We ran DFT (PBEsol) on CSiSn$_{14}$ (space group I-42m) and found that its volume is 30.7 Å3/atom.
When Mo$_{5}$S$_{6}$Se$_{4}$ (space group Cm) is calculated with PET-MAD-S 1.6+D3(BJ) (machine-learned potential), the lowest Γ-point phonon frequency excluding acoustic modes (imaginary reported as negative) is 58.98 cm⁻¹.
We ran HSE06 hybrid DFT on FrCs2NbO4 (space group I-42m) and found that its theoretical band-gap energy is 4.62 eV.
When a zinc-for-silver substitution (Zn$_{Ag}$) in AgBPt$_{2}$ (space group P2$_{1}$/m) (site fraction 1/8) is calculated with r2SCAN meta-GGA, the lattice parameter along the a axis is 2.871 Å, the cell length b is 5.587 Å, the length of lattice vector c is 7.007 Å, the doped-site bond distance d$_{avg}$, averaged over the 13 nearest neighbours is 2.895 Å and the atomic volume change ΔΩ/Ω$_{0}$ is -0.756 %.
We ran r2SCAN meta-GGA on Au$_{6}$CsFrSe$_{4}$ (space group C2/m) (remark: doubtful) and found that its effective mass of electrons is 0.35 m₀.
We ran DFT (PBEsol) on the (11-20) surface of La6RhCo2 (space group P-31m) (7.0 Å film) and found that its theoretical band-gap energy is 0.00 eV.
We ran MGGAC on Al$_{8}$Ga$_{4}$PdPtY$_{2}$ (space group I4/mmm) and found that its density of states within about 0.4 eV of the Fermi energy is 0.207 states/eV per atom.
We ran r2SCAN meta-GGA on a neutral Co vacancy in W3CoB3 (space group Cmcm) (42-atom cell) and found that its density of states within about 0.4 eV of the Fermi energy is 0.363 states/eV per atom.
When Ni substituting for Pd (site 1 of 7) in Pd13Au3 (space group Amm2) (1 in 26) is calculated with HISS, the density of states within about 0.4 eV of the Fermi energy is 0.338 states/eV per atom and the highest spin magnetic moment among all atomic sites is 1.581 μB.
We ran DFT-LDA on a neutral vacancy on the platinum sublattice (V$_{Pt}$) in Al$_{3}$Pt$_{2}$ (space group P-3m1) (periodic cell with 45 atoms) and found that its density of states within about 0.4 eV of the Fermi energy is 0.212 states/eV per atom.
We ran r2SCAN meta-GGA on V4Co2Ni3 (space group Fmm2) and found that its ΔH$_{f}$ is -0.07 eV per atom.
We ran HSE06 hybrid DFT on the (11-20) surface plane of Au$_{2}$CTi$_{2}$ (space group R-3m) (thickness t = 10.6 Å) and found that its density of states within about 0.2 eV of the Fermi energy is 0.484 states/eV per atom.